DFT results

Compound; Space group; System; experiment; Method; Result
ordered Sn₀.₃Si₀.₇; I4̄m2; (001) in-plane biaxial strain of -0.5%; -; DFT-PBEsol; "density of states within about 0.2 eV of the Fermi energy 0.153 states/eV per atom; strain energy Es 0.474 meV/atom; mean biaxial stress (tension positive) -0.584 GPa"
WNb₂C₃; Cm; -; -; DFT (r2SCAN); "density of states within about 0.2 eV of the Fermi energy 0.596 states/eV per atom; direction-averaged Drude plasma frequency 4.211 eV; direction-averaged ρλ 10.68 10⁻¹⁶ Ω m²"
Pt₆Ge₂Si; P6̄2m; -; -; hybrid DFT (HSE06); density of states within about 0.2 eV of the Fermi energy 0.159 states/eV per atom
Ca2Ni3; P-3m1; on the lattice of Sr2Ni3; -; OFR2; density of states within about 0.2 eV of the Fermi energy 0.934 states/eV per atom
CaZnSi; P6₃/mmc; -; -; hybrid DFT (HSE06); density of states within about 0.2 eV of the Fermi energy 0.136 states/eV per atom
WCo2; Immm; -; -; rev-vdW-DF2; "density of states within about 0.2 eV of the Fermi energy 1.325 states/eV per atom; average vF 2.504 10⁵ m/s; degree of spin polarisation around EF -26.88 %; maximum local spin moment 0.415 μ_B"
ordered SnS₀.₂Se₀.₆Te₀.₂; R3m; constrained to the Ge₅SSe₃Te lattice; -; hybrid DFT (HSE06); density of states within about 0.2 eV of the Fermi energy 0.112 states/eV per atom
Pt₇Ni₂; P3̄1m; external pressure of 5 GPa; -; DFT (r2SCAN); "density of states within about 0.2 eV of the Fermi energy 0.875 states/eV per atom; maximum local spin moment 1.206 μ_B"
Ti₂Zn; P6̄2m; -; -; DFT (r2SCAN); "density of states within about 0.2 eV of the Fermi energy 1.326 states/eV per atom; direction-averaged Drude plasma frequency 2.700 eV; ħω_p,ab 2.850 eV; Drude plasma frequency for light polarized along c 2.369 eV; direction-averaged ρλ 12.94 10⁻¹⁶ Ω m²; product of resistivity and electron mean free path in the ab plane 12.05 10⁻¹⁶ Ω m²"
γ-TiAl; P4/mmm; -; -; OFR2; "density of states within about 0.2 eV of the Fermi energy 0.851 states/eV per atom; average vF 3.828 10⁵ m/s"
L21 MnCo₂Sn; -; uniaxially strained by +3% along [110], zero transverse strain; unstrained MnCo2Sn (L2_1, Fm-3m): ordered moment 3.6 μB (for Mn); DFT (LDA); "density of states within about 0.2 eV of the Fermi energy 0.366 states/eV per atom; average vF 4.908 10⁵ m/s; degree of spin polarisation around EF 74.71 %; maximum local spin moment 3.114 μ_B"
Sc2IrAg; Fm-3m; on the lattice of Sc2IrCu; -; LAK; "density of states within about 0.2 eV of the Fermi energy 0.479 states/eV per atom; average vF 5.303 10⁵ m/s"
Al₂TaC₃; P3̄m1; constrained to the Zr₂TaC₃ lattice; -; DFT-PBEsol; density of states within about 0.2 eV of the Fermi energy 0.306 states/eV per atom
CuAg; Pmmn; -; -; DFT (r2SCAN); "density of states within about 0.2 eV of the Fermi energy 0.302 states/eV per atom; average vF 10.85 10⁵ m/s; polycrystalline shear modulus in the Voigt-Reuss-Hill approximation 29.21 GPa; aggregate Young's modulus Y (VRH) 81.30 GPa; VRH Poisson's ratio 0.392; polycrystalline longitudinal sound velocity 4.095 km s⁻¹"
Hf2PdSi2; Immm; at 4.5 GPa; -; DFT-PBEsol; density of states within about 0.2 eV of the Fermi energy 0.523 states/eV per atom
AuCuAg; P3m1; -; -; DFT (r2SCAN); "density of states within about 0.2 eV of the Fermi energy 0.275 states/eV per atom; direction-averaged Drude plasma frequency 8.188 eV; ħω_p,ab 8.304 eV; Drude plasma frequency for light polarized along c 7.951 eV; direction-averaged ρλ 9.137 10⁻¹⁶ Ω m²; product of resistivity and electron mean free path in the ab plane 9.013 10⁻¹⁶ Ω m²"